Calculated properties

Compound, Space group, Case, Functional, Remark, Result
c-boron nitride, -, "Ag_i diffusion, path: the lowest for long-range travel, charge +1", DFT-r2SCAN, not checked against measurements, "lowest principal component of the activation elastic dipole tensor, transition state minus the orientation average of the ground state (positive if the crystal expands) -25.5 eV; intermediate principal component of the activation elastic dipole, saddle point minus orientation-averaged ground state (positive if it expands the crystal) 5.5 eV; largest principal value of the saddle-point elastic dipole tensor relative to the orientationally averaged ground-state dipole tensor (positive for lattice expansion) 36.7 eV"
the reaction cyclo[C(CH3)(SiH3)CHCHCHCH]* → (MeCp)* + SiH3* on Si-terminated HfSi(210) (axes b < c < a), -, -, rev-vdW-DF2, -, "carbon-silicon distance in the activated complex (bond being broken) 2.80 angstrom; magnitude of the imaginary vibrational wavenumber at the saddle point, slab kept rigid 121 1/cm; net QTAIM charge on the adsorbate in the transition state -0.81 e; change in forward activation energy on including zero-point energy -0.06 eV"
"Si3N4(0001) (β phase, NH2: 6.0 nm⁻², NH: 6.0 nm⁻²)", -, "surface N atom (bonded to 2 H and Si, and to Cr of the adsorbate; donating an H bond to N; level with the adsorbate-free surface's top heavy atom) beside the adsorbed product of the step Cr(CO)6 → Cr(CO)5* + CO, adsorbed at a surface density of 0.67 × 10¹⁴ per cm²", r2SCAN on r2SCAN+rVV10 geometries, the product may have lower forms, "Bader charge on N in the ground state -1.59 e; Bader charge on N in the core-hole state, including the charge of the hole -1.45 e"
amorphous indium gallium oxide with an atomic In:Ga ratio of 3:1, -, "O atom (bonded to 3 In and 1 Ga; 3.74 Å from the defect) at interstitial H (charge -1; as a hydroxyl; nearest metals In at 2.6 Å, In at 2.6 Å, In at 3.0 Å, In at 3.0 Å and Ga at 3.2 Å)", DFT-r2SCAN, "not checked against measurements; a learned potential made the glass; it may ionize in a larger cell; metals trap two of the electrons, and in HSE06 such forms are almost never as stable as charge +1; includes a lasting rearrangement of the glass; without the cell's charged background, about 0.2 eV higher per unit of positive charge; with the core hole its sign may differ", initial-state O 1s binding energy relative to the average for oxygen in the defect-free film 0.45 eV; initial-state O 1s core-level binding energy shift relative to the same atom in the defect-free structure -0.12 eV
cyclo[C(CHCH2)CHCHCHCH]* -> cyclo[C(CHCH2)CCHCHCH]* + H* on Al-terminated NiAl(100), -, -, rev-vdW-DF2, not checked against measurements, reaction energy at infinite separation of the adsorbed species 0.32 eV
reaction of the [Sc(C6H4O2)(H2O)4]⁺ cation with the C6H4O2²⁻ dianion in water to produce [Sc(C6H4O2)2(H2O)2]⁻ plus 2 H2O, -, "ligand, in any protonation state: catecholate", r2SCAN-D4/SMD//B3LYP-D4 with 12 explicit outer waters, the same calculation in ωB97M-V/SMD missed its lab check; the method's mean absolute error on like measurements is 2.9 log units, log K for binding at 25 °C 13.8
an O vacancy with added 2 H near the interface of amorphous ZrO2 on amorphous SiO2, -, 0.3 Å into the amorphous ZrO2 from interface 1, DFT-HSE06, one site in one model; a metastable level; the passivant doesn't stay bonded at the defect; the defect moves or rebonds away from this site; a nearby site is lower; a lower state of another sort isn't counted; an unsure charge correction; this method missed its lab check, "E_t − E_v (+4/+3), a-ZrO2 3.79 eV"
reaction Ir(EtCp)* + O* → Ir(cyclo[C(CH2CH2)CHCHCHCH])* + OH* on Ir(100), -, -, harmonic transition-state theory on optB88-vdW//rev-vdW-DF2, the same calculation in rev-vdW-DF2 missed its lab check on barriers, "log10(k_f/s⁻¹) at 200 °C, per site at unit coverages 0.3; log10(k_f/s⁻¹) at 300 °C, per site at unit coverages 2.3; log10(k_f/s⁻¹) at 400 °C, per site at unit coverages 3.7"
InAlP2 (P-4m2) with C on 1.56% of the P sites (3.4×10²⁰ cm⁻³), -, "ordered alloy, periodic array of neutral dopants, at the undoped r2SCAN lattice, no spin-orbit coupling", LAK on r2SCAN geometries, not checked against measurements, "E_C at 0.21 of ΓZ minus E_CBM (undoped host) 0.137 eV; Δ energy of the conduction valley 0.21 of the way from Γ to Z above the CBM, doped vs. undoped -0.012 eV; separation of the R conduction valley above the conduction band edge in the pristine host 0.323 eV; change on doping in the energy of the conduction valley at R relative to the band edge -0.020 eV"
MgZn3Se4, P-43m, "Nb_Mg, ordered phase of the alloy", DFT-r2SCAN, -, "Q_Bader(Nb), q = +3 1.79 e; Q_Bader(Nb), q = +2 1.66 e; Q_Bader(Nb), q = +1 1.46 e; Q_Bader(Nb), q = 0 1.21 e"
H-precovered GaN(0001), -, "neutral Sb atom on N's site, H on 3 of every 4 surface atoms, 1.05 nm² slab cell", r2SCAN+rVV10, includes a rearrangement of the surface, ⟨d(Sb–host)⟩ for Sb in atomic layer 2 2.58 angstrom; mean length of the Sb atom's bonds to the host in the fourth atomic layer 2.48 angstrom
rutile germanium(IV) oxide, -, Cu_i, r2SCAN with HSE06 band edges + a hydrogenic model with r2SCAN's band mass, a lower state may be missing; less sure for a partly filled d or f shell; the host's gap may be too narrow, charge-state transition level (+/0) referenced to the VBM 3.73 eV; charge-state transition level (+/0) under the CBM 0.02 eV
silicon dangling bond with O_2Ge back-bonds near the interface of a SiO2 layer on Ge(001), -, "1.1 Å into the amorphous SiO2 from interface 2, total charge 0, reaction: Si• + H2 → Si-H + H", RPBE, one path at one site in one model; the bonds that change differ from those named; an end point may not be fully relaxed; the same calculation in HSE06 missed its lab check, total-energy change from separated reactants to separated products 1.04 eV
SiH3SiH2 on Si-terminated NiSi2(111) with a preadsorbed PF3 density of 1.7 × 10¹⁴ cm⁻², -, surface cell area 1.15 nm², RPBE//rev-vdW-DF2, the same calculation in rev-vdW-DF2 missed its lab check on clean surfaces; an adsorbed state may be short-lived, formation energy referenced to gas-phase SiH4 and H2 -0.24 eV; adsorption energy relative to that on the clean surface (positive = destabilized) -0.09 eV
"O-covered W(110) (0.50 ML, threefold sites, 2×1)", -, "Mo atom (in ClMoO2; bonded to 2 O and Cl, and to 2 W of the surface) of reacted MoO2Cl2 (split into ClMoO2 (on W) and Cl (on W)), adsorbed at a surface density of 0.88 × 10¹⁴ per cm²", PBEsol ΔSCF on r2SCAN+rVV10 geometries, "its lab check passed, but had no case like this; its calibration, in a metal, may not carry over; other products may be lower; less sure for a transition metal in a compound", BE(Mo 3d5/2) relative to the Fermi edge with single-line experimental calibration 228.85 eV
Si0.5Ge0.5(100)(2×1) surface with one hydrogen atom bonded to each end of every dimer, -, "surface Ge atom (bonded to H, Si and Ge, and to C of the adsorbate; 0.1 Å above the adsorbate-free surface's top heavy atom) beside intact adsorbed CH2, adsorbed at a surface density of 0.82 × 10¹⁴ per cm²", r2SCAN ΔSCF on r2SCAN+rVV10 geometries, "one random arrangement of the alloy; partly dissociated, with a bond stretched by over 18%; a 3p hole stands in for the 3d one; at best metastable, as a reacted form is lower; a bond of the surface opens", initial-state component of the Ge 3d5/2 binding energy shift with respect to the substrate line 0.09 eV; Ge 3d5/2 core-level shift from the substrate line (final-state part only) 0.36 eV
isolated titanium adatom on the (111) surface of aluminum subjected to 3% tensile biaxial strain, -, -, r2SCAN+rVV10, -, shortest distance to an Al atom at the transition state of the lowest-barrier hop 2.61 angstrom; z_TS − z_top(clean) for the lowest-barrier hop 2.01 angstrom; Bader charge at the saddle point of the lowest-barrier hop 0.39 e; Hirshfeld spin moment (absolute value) of the diffusing adatom at the top of the lowest hopping barrier 2.05 Bohr magnetons
Co_i in amorphous Nb2O5, -, "q = +2, mean over supercells", DD-PBE0 on r2SCAN geometries, not checked against measurements; a learned potential made the glass, "migration energy barrier to a distance of 10 Å, referenced to the lowest site 1.43 eV"
"fluorinated β-Ga2O3(010), with 11.6 F per nm²", -, "ligand transfer F* + HBr → Br* + HF, which hands Br to a top Ga atom (originally bonded to 3 F and 2 O), 1.37 nm² cell", RPBE//r2SCAN+rVV10, "r2SCAN+rVV10 missed its lab check on barriers; the barrier may be largely the molecule's release from another site; the surface is metastable, as it has a lower form", barrier height above an intermediate 0.14 eV
Ru2Al3, I4/mmm, "Fe migration by the vacancy mechanism, on Ru's site, paired with a vacancy of Ru", optB86b-vdW on r2SCAN geometries, not checked against measurements; an upper bound; activation energies built on it missed their lab check, "migration energy in the (001) plane 3.02 eV; upper limit on the migration energy for diffusion in all three dimensions 5.70 eV; highest saddle-point energy for solute jumps, relative to the most stable solute–vacancy pair 2.44 eV"
lithium metatantalate, R3c, "LiNbO3-type, equibiaxial tensile strain in the (0001) plane, relaxed along the plane normal", DFT-r2SCAN, past the first instability in r2SCAN, strain along the plane normal under 8% biaxial strain -3.2 %; strain along the plane normal under 10% biaxial strain -3.0 %
polar orthorhombic hafnium(IV) oxide, Pca21, "Ti_Hf-H_i, charge +2, spin 1/2, about C1 symmetry, nucleus: Ti with 7 O at 1.89 to 2.43 Å and 1 H at 2.33 Å, part of the defect, 2.07 Å from the atom with the most spin", DD-PBE0 on HSE06 geometries, the electron may be partly the host's own, local spin population from Voronoi analysis -0.042 electrons
a single Co adatom on fcc Co(111), -, -, transition-state theory on r2SCAN+rVV10 with RPBE's prefactor, "this method missed its lab check on barriers; only a scale, as the barrier is under 3 kT", hopping rate per path in the easiest direction at 25 °C 4.4e+11 s⁻¹; hopping rate per path in the easiest direction at 100 °C 6.3e+11 s⁻¹; hopping rate per path in the easiest direction at 250 °C 9.5e+11 s⁻¹; hopping rate per path in the easiest direction at 400 °C 1.2e+12 s⁻¹
reaction AlCpI* → AlI* + (Cp)* on Al/Cu-terminated η2-CuAl(001) (axes b < c < a), -, -, harmonic transition-state theory on rev-vdW-DF2, this method missed its lab check on barriers; the saddle has no imaginary mode on a rigid slab, base-10 logarithm of the per-site reverse rate constant in s⁻¹ at 300 °C and unit coverages 6.8
hafnium zirconate, Pc, "La_Zr-Si_Hf, polar orthorhombic phase, Hf and Zr in alternate (001) planes, charge 0, spin 1/2, about C1 symmetry, nucleus: O with 1 Si at 1.70 Å, 2 Zr at 2.27 to 2.41 Å and 1 Hf at 2.71 Å, 2.59 Å from the atom with the most spin", DFT-HSE06, "a lower, rearranged state exists", ¹⁷O principal hyperfine coupling constant (smallest in magnitude) -0.34 MHz; ¹⁷O A-tensor eigenvalue of intermediate magnitude -0.41 MHz; largest-magnitude principal value of the ¹⁷O hyperfine tensor -11.2 MHz; core correction A_1c to the ¹⁷O Fermi-contact hyperfine coupling 2.77 MHz
"silicon-doped GeO2 in the rutile (P42/mnm) structure (Si on 2.08% of Ge sites, 7.5×10²⁰ Si atoms per cm³)", -, "periodically doped with neutral impurities, r2SCAN cell parameters from before doping, excluding SOC", DFT-r2SCAN, not checked against measurements, "folding-corrected conduction band slope dE/dk relative to the undoped band's, at the energy one electron per dopant would fill up to 1; retained spectral weight (unfolded conduction band, at the level for 1 electron/dopant) 99 %; proportion of conduction-band wavefunction weight on Si sites at E_F assuming one electron per dopant 0.4 %; percentage contribution of the replaced atom to the undoped conduction band, at the level it would fill to if each dopant gave one electron 1.2 %"
amorphous indium gallium oxide with an atomic In:Ga ratio of 1:5, -, "O atom (bonded to 3 Ga at 1.85 to 1.98 Å), defect-free quenched configuration #5", LAK on r2SCAN geometries, such values missed their lab check; a learned potential made the glass, ¹⁷O quadrupole coupling constant (C_Q) 5.16 MHz
tetragonal strontium titanium trioxide, -, "Rh_Ti, total magnetization (μB): 3 for q = +2, 2 for q = +1", DD-r2SCAN, depends on the cell's size; may include a distortion of the host itself; such values missed their lab check, vertical emission energy for recombination of a conduction band electron with the defect in charge state +2 2.19 eV; vertical photoionisation energy for hole release from charge state +2 1.56 eV
amorphous Ga-Zn oxide (Ga:Zn = 2:1), -, "O atom (bonded to 2 Ga and 1 Zn at 1.84 to 1.92 Å), defect-free, quenched sample 8", LAK on r2SCAN geometries, such values missed their lab check; a learned potential made the glass, ¹⁷O quadrupole coupling constant (C_Q) 5.10 MHz
one H atom on free-standing monolayer h-BN with a four-atom hole (one N and its three neighbours) whose 6 rim atoms each carry one H, -, where it lands, r2SCAN+rVV10, within the noise, "harmonic frequency of the adsorbate's highest mode (frozen substrate) 164 1/cm; 2nd highest harmonic normal-mode frequency of the guest with all host atoms fixed 104 1/cm; harmonic wave number of the guest with the sheet clamped, 3rd highest mode, imaginary as negative -136 1/cm"
the reaction Al(CH3)* → Al* + CH3* on Al/Rh-terminated RhAl(110) precovered with 15.8 Al per nm², -, 1.01 nm² cell, r2SCAN+rVV10//rev-vdW-DF2, the same calculation in rev-vdW-DF2 missed its lab check on clean surfaces' barriers; the surface itself rearranges, activation barrier relative to the adsorbed reactant 0.81 eV; reverse activation barrier from the separately adsorbed products 0.36 eV
γ-InSe (R3m) with As on 6.25% of the Se sites (1.1×10²¹ cm⁻³), -, "bulk layered crystal, periodic array of neutral dopants, site beside 3 In (in its layer's lower half, along z), at the undoped r2SCAN+rVV10 lattice, site symmetry 3m", r2SCAN on r2SCAN+rVV10 geometries, "not checked against measurements; another form is close in energy, and other methods may prefer it", "SOC-induced change in E_VBM − E_F (undoped host, rigid-band approximation, same hole concentration) 0.014 eV"